First-principles data

[a mean-field microkinetic model on r2SCAN+rVV10//rev-vdW-DF2 (worse than guessing on published processes)] thermal ALD of PtSi on Si-terminated PtSi(011) (axes b < a < c) from Pt(PF3)4, then Si3H8, doses: 10 Pa for 2 s then 100 Pa for 10 s, with 5 s purges (remark: this model missed its lab check; growth from the precursor alone may be false; its growth probably isn't truly self-limited; saturation is unsure, as dense layers rebuild the surface; no growth of PtSi; that may be false, as this functional puts deposition too far uphill): net Pt growth per cycle (100 °C) = 0.00 atoms/nm², net Si growth per cycle (100 °C) = 0.00 atoms/nm², net Pt growth per cycle (200 °C) = 0.00 atoms/nm², net Si growth per cycle (200 °C) = 0.00 atoms/nm²